Simulation summary

| Formula | Space group | Theory | Result |
|---|---|---|---|
| CdCN3H6I3 | #9 | r2SCAN+rVV10 | 1s-projected electron count per H site in the occupied bands 0.5; occupied H 1s band center relative to the valence band maximum -8.27 eV; 5p-projected electron count per I site in the occupied bands 5.6; occupied I 5p band center relative to the valence band maximum -1.05 eV |
| Mg5AuIn2 | Pbam | r²SCAN | 5d-projected electron count per Au site in the occupied bands 9.8; centroid of the occupied Au 5d PDOS (E_F = 0) -5.06 eV; 5s-projected electron count per In site in the occupied bands 1.7; centroid of the occupied In 5s PDOS (E_F = 0) -5.61 eV; 5p-projected electron count per In site in the occupied bands 3.3; centroid of the occupied In 5p PDOS (E_F = 0) -2.67 eV |
| NaMn5Cl12 | #12 | r2SCAN+U+rVV10 | 3d-projected electron count per Mn site in the occupied bands 5.2; occupied Mn 3d band center relative to the valence band maximum -3.16 eV; 3p-projected electron count per Cl site in the occupied bands 5.6; occupied Cl 3p band center relative to the valence band maximum -2.62 eV |
| NaTl3In4I8 | #166 | r2SCAN+rVV10 | 5p-projected electron count per I site in the occupied bands 5.3; occupied I 5p band center relative to the valence band maximum -2.55 eV |